Computed values

When the recoil ejection of SiF3 from the surface of H/Si(111) (initially one H atop each surface Si) with 3.5 × 10¹⁴ cm⁻² of added HF (one run with SiF3 recoiling as a unit at an initial 4.498 eV along the outward normal, bound to the surface by 1 Si–Si bond, its Si starting 0.93 Å below the uppermost atom, 1.15 nm² supercell at 0 K) is calculated with r2SCAN molecular dynamics, the perpendicular kinetic energy E_⊥ of SiF3 at 16.3 fs is 3.76 eV, the perpendicular kinetic energy E_⊥ of SiF3 at 35.8 fs is 2.61 eV, the perpendicular kinetic energy E_⊥ of SiF3 at 58.3 fs is 1.56 eV, the perpendicular kinetic energy E_⊥ of SiF3 at 91.3 fs is 0.62 eV and the perpendicular kinetic energy E_⊥ of SiF3 at 151.3 fs is 0.16 eV.